Calculated properties

compound  case  method  remark  lg of the substrate-to-substrate uptake rate ratio, Cu(111) divided by SiOCH, T = 150 °C  lg of the substrate-to-substrate uptake rate ratio, Cu(111) divided by SiOCH, T = 250 °C  lg of the substrate-to-substrate uptake rate ratio, Cu(111) divided by SiOCH, T = 350 °C
bare Cu(111) versus methylated amorphous SiO2 (a model of SiOCH), with 2.8 Si-CH3 and 1.4 OH per nm²  initial uptake of bis(1-dimethylamino-2-propoxo)copper with no inhibitor, precursor at 10 Pa  transition-state theory on r2SCAN+rVV10 (no better than guessing on published processes)  this method missed its lab check on sticking probabilities; first steps on ideal surfaces, not a film's selectivity; one patch of a glass that a learned potential made; the slab may have a lower form; this approach missed its lab check on selectivity; uptake on Cu(111) may be too high  0.9  0.7  0.6